When half-Heusler PtTiGe [No. 216] (+1.5% biaxial strain in the (110) plane) is calculated with N12-SX, the theoretical minimum direct energy gap is 2.473 eV. When tetragonal In2Co [No. 140] is calculated with vdW-DF-cx, the ΔHf is 0.00 eV atom⁻¹. When triclinic ZnMgGeSeS3 [No. 1] is calculated with r²SCAN, the average high-frequency dielectric constant is 5.317 and the orientationally averaged refractive index in the long-wavelength limit is 2.306. We ran GGA-PBEsol on Al3P2As [P3m1] and found that its bulk modulus is 82 GPa. When cubic Ir3Ru [No. 221] is calculated with RPA@r2SCAN, the ΔHf is -0.04 eV atom⁻¹. We ran r2SCAN+D3(BJ) on rhombohedral P [No. 166] (at 2 GPa) and found that its lowest optical-branch frequency at the BZ center (negative for an imaginary mode) is 43.34 1/cm. When La2Ge2Se [R-3m] (at 6 GPa) is calculated with HSE, the lowest optical-branch frequency at the BZ center (negative for an imaginary mode) is 104.9 1/cm. When rhombohedral Mg5Cd2Te7 [No. 160] is calculated with GGA-PBEsol (remark: without LO-TO splitting), the highest Γ-point phonon frequency is 278 1/cm. When trigonal TaVCSe2 [No. 156] (+1.5% biaxial strain in the (11-20) plane, other dimensions held) is calculated with rVV10, the lowest optical-branch frequency at the BZ center (negative for an imaginary mode) is 96.70 1/cm. We ran r²SCAN on monoclinic GaInSTe2 [No. 9] and found that its smallest first-neighbour distance of tellurium is 2.651 angstrom and its largest Te–ligand distance in the first coordination shell is 2.860 angstrom. When Fe2Co [Fd-3m] (on the lattice of Fe2Pd) is calculated with HSE (remark: doubtful), the lowest optical-branch frequency at the BZ center (negative for an imaginary mode) is -186.2 1/cm. When triclinic H2InI5 [No. 1] is calculated with rVV10, the lowest optical-branch frequency at the BZ center (negative for an imaginary mode) is 31.60 1/cm. We ran PBEsol+DMFT on trigonal Ru5Ge [No. 164] (on the lattice of Fe5Ge) and found that its largest lasting magnetic moment of any d shell in the paramagnetic regime is 0.163 Bohr magnetons, its largest instantaneous d-shell magnetic moment is 1.580 Bohr magnetons and its ratio of the quasiparticle effective mass to the band mass is 1.200. We ran PET-OMAD-S (machine-learned potential) on MgZrAuAg [F-43m] (remark: without LO-TO splitting) and found that its highest Γ-point phonon frequency is 238 1/cm. We ran optB86b-vdW on tetragonal GaZnZr2 [No. 123] and found that its density of states N(E) averaged over approximately EF ± 0.2 eV is 0.792 states/eV per atom and its average vF is 3.386 10⁵ m/s. We ran GGA-PBEsol on MgCd3Se2Te2 [Amm2] and found that its directional harmonic mean hole mass ⟨1/mh*⟩⁻¹ is 0.196 m_e, its GH is 14.06 GPa, its VRH-averaged elastic modulus E is 38.18 GPa, its νH is 0.358, its polycrystalline P-wave velocity is 3.479 km/s and its polycrystalline transverse sound velocity is 1.638 km/s.